Simulation summary

Q: What does optPBE-vdW give for a neutral missing Se atom (site 2 of 5) in Pt2 S1 Se5 Ti1 (P3m1, No. 156) (36 atoms per supercell)?
A: The density of electronic states g(E) within roughly 0.4 eV on either side of the Fermi level is 0.312 states/eV per atom.

Q: What does optB88-vdW give for TaNbPt4 (Cmmm)?
A: The density of electronic states g(E) within roughly 0.4 eV on either side of the Fermi level is 0.440 states/eV per atom.

Q: What does r2SCAN give for a neutral missing Hf atom (site 4 of 6) in C5 Hf6 N2 Ti1 (Cm, No. 8) (42 atoms per supercell)?
A: The density of electronic states g(E) within roughly 0.4 eV on either side of the Fermi level is 0.236 states/eV per atom.

Q: What does HSEsol give for Sr-site W (site 1 of 2) in Li1 O9 Ru2 Sr3 (P-3, No. 147) (substituted fraction x = 1/9)?
A: The density of electronic states g(E) within roughly 0.4 eV on either side of the Fermi level is 0.241 states/eV per atom.

Task: estimate the LDA result for a neutral missing Rh atom in Rh3 Ti5 (P63/mcm, No. 193) (32 atoms per supercell).
Answer: density of electronic states g(E) within roughly 0.4 eV on either side of the Fermi level 1.335 states/eV per atom

Task: estimate the PBEsol result for Al2 In1 Rh8 Sc4 Tl1 (I4/mmm, No. 139).
Answer: density of electronic states g(E) within roughly 0.4 eV on either side of the Fermi level 0.289 states/eV per atom, arithmetic mean of the Voigt and Reuss shear moduli 80.93 GPa, modulus of elasticity (Hill average) 210.2 GPa, maximum zone-centre phonon frequency ω_max of the modelled cell 332.3 cm^-1, mixing energy relative to Sc2Rh4InAl and Sc2Rh4TlAl in the P4/mmm structure 0.160 meV atom⁻¹ and ν (Hill average) 0.299

Task: estimate the HISS result for C-site S in C1 Si5 (P-4m2, No. 115) (substituted fraction x = 1/8).
Answer: density of electronic states g(E) within roughly 0.4 eV on either side of the Fermi level 0.100 states/eV per atom

Task: estimate the HSE06 result for Cu-site Au in Cu4 Nb1 Pt1 (F-43m, No. 216) (substituted fraction x = 1/16).
Answer: density of electronic states g(E) within roughly 0.4 eV on either side of the Fermi level 0.369 states/eV per atom

Task: estimate the HSE06 result for Ba-site La in Ba1 Mg2 Si2 (I4/mmm, No. 139) (substituted fraction x = 1/5).
Answer: density of electronic states g(E) within roughly 0.4 eV on either side of the Fermi level 0.254 states/eV per atom

Q: What does HSE12s give for In substituting for Mg (site 1 of 3) in SrMg6Ga2 (P4/mmm) (1 in 24)?
A: The density of electronic states g(E) within roughly 0.4 eV on either side of the Fermi level is 0.337 states/eV per atom.

Task: estimate the PBEsol result for neutral interstitial O in O1 Pb2 Zr6 (P4/mnc, No. 128) (36 atoms per supercell).
Answer: density of electronic states g(E) within roughly 0.4 eV on either side of the Fermi level 0.736 states/eV per atom

Task: estimate the r2SCAN result for a neutral Hf-on-In antisite in Hf6 In2 Pd1 (P-62m, No. 189) (27 atoms per supercell).
Answer: density of electronic states g(E) within roughly 0.4 eV on either side of the Fermi level 0.832 states/eV per atom

Q: What does r2SCAN give for Ge1 Sn1 V6 (Pm-3, No. 200)?
A: The density of electronic states g(E) within roughly 0.4 eV on either side of the Fermi level is 1.251 states/eV per atom.

Task: estimate the rMS-RPBEl result for a neutral Hf vacancy (next to 3 C and 3 N) in Hf2TaC2N (P3m1) (54-atom cell).
Answer: density of electronic states g(E) within roughly 0.4 eV on either side of the Fermi level 0.215 states/eV per atom

Task: estimate the HSE06 result for Cu1 La8 Sn2 (P-1, No. 2).
Answer: density of electronic states g(E) within roughly 0.4 eV on either side of the Fermi level 0.820 states/eV per atom

Q: What does PBEsol give for Co1 Cu1 Ir1 Rh1 (P3m1, No. 156)?
A: The density of electronic states g(E) within roughly 0.4 eV on either side of the Fermi level is 1.029 states/eV per atom, the electron spin polarization in an energy window around EF is 5.45 % and the largest single-site spin moment (m_max) is 1.845 μ_B.

Task: estimate the MS-B86bl result for TiTa4NbC6 (P3m1).
Answer: density of electronic states g(E) within roughly 0.4 eV on either side of the Fermi level 0.315 states/eV per atom

Task: estimate the TM result for N-site P in Mo1 N6 Ta5 (P-6, No. 174) (16.7% P-doped).
Answer: density of electronic states g(E) within roughly 0.4 eV on either side of the Fermi level 0.313 states/eV per atom

Task: estimate the vdW-DF2 result for Co1 La2 Si1 (R3m, No. 160).
Answer: density of electronic states g(E) within roughly 0.4 eV on either side of the Fermi level 1.155 states/eV per atom

Q: What does PBEsol give for Ti-site Mn (12-fold site) in Ga2 P1 Ti6 (P-62m, No. 189) (substituted fraction x = 1/18)?
A: The density of electronic states g(E) within roughly 0.4 eV on either side of the Fermi level is 0.827 states/eV per atom.

Q: What does r2SCAN+SOC give for In-site Zn (8-fold site) in In4 Y3 (R-3, No. 148) (substituted fraction x = 1/16)?
A: The density of electronic states g(E) within roughly 0.4 eV on either side of the Fermi level is 0.597 states/eV per atom.

Task: estimate the PBEsol result for Mg1 Pd4 Sn2 Y1 (C2/m, No. 12).
Answer: density of electronic states g(E) within roughly 0.4 eV on either side of the Fermi level 0.429 states/eV per atom

Q: What does r2SCAN+rVV10 give for Br-site Se (next to 3 Sc and 1 Y) in B1 Br5 Sc2 Y2 (C2/m, No. 12) (substituted fraction x = 1/15) (remark: doubtful: the average over energy may be far from the value at the Fermi level itself, and can even change the other way)?
A: The density of electronic states g(E) within roughly 0.4 eV on either side of the Fermi level is 0.366 states/eV per atom.

Q: What does vdW-DF-cx give for Au1 N2 Sb1 Ti4 (P-6m2, No. 187)?
A: The density of electronic states g(E) within roughly 0.4 eV on either side of the Fermi level is 0.712 states/eV per atom.